{"formula": "clean Si(100)-p(2×2) with buckled dimers", "case": "surface Si atom (bonded to 3 Si, and to N of the adsorbate; 0.3 Å below the adsorbate-free surface's top heavy atom; one of 2 alike) beside intact adsorbed Ta(NtBu)(NEt2)3, θ = 0.42 nm⁻²", "xc": "r2SCAN+rVV10", "remark": "at best metastable, as a reacted form is lower", "minimum Si–Si bond length [Å]": 2.36, "largest bond length d(Si–Si) [Å]": 2.39, "interatomic distance of the Si-N bond (substrate to adsorbate) [Å]": 1.88}
{"formula": "clean Si0.5Ge0.5(100)-p(2×2) with buckled dimers", "case": "surface Si atom (bonded to 2 Si and Ge, and to O of the adsorbate; 0.7 Å below the adsorbate-free surface's top heavy atom) beside intact adsorbed H2O, θ = 0.82 nm⁻²", "xc": "r2SCAN+rVV10", "remark": "one random arrangement of the alloy", "minimum Si–Si bond length [Å]": 2.35, "largest bond length d(Si–Si) [Å]": 2.36, "length of the Si–Ge bond [Å]": 2.49, "interatomic distance of the Si-O bond (substrate to adsorbate) [Å]": 1.97}